DFT results

Task: estimate the PBEsol result for tetragonal NiRhCu6 [P4/mmm, tetragonal].
Answer: formation energy 0.04 eV/atom

Q: What does rev-vdW-DF2 give for trigonal TiPtS4 [P-3m1, trigonal]?
A: The formation energy is -0.96 eV/atom.